{"formula": "Hf6RhPb2", "sg": "P-62m, No. 189", "case": "+2% uniaxial strain along [0001]", "xc": "DFT-PBEsol", "electronic DOS in a window of about ±0.2 eV centered on the Fermi energy [states/eV per atom]": 0.863, "uniaxial stress (+ tensile, − compressive) [GPa]": 1.581}